With DFT-r2SCAN, we obtain for cubic Si (Fd-3m) ([100] compression with full transverse and shear relaxation) a distance between the Si-Si neighbours that the load stretches most (at 22% compressive strain) of 2.337 Å, a distance between the Si-Si neighbours that the load stretches most (at 24% compressive strain) of 2.340 Å and a distance between the Si-Si neighbours that the load stretches most (at 26% compressive strain) of 2.345 Å.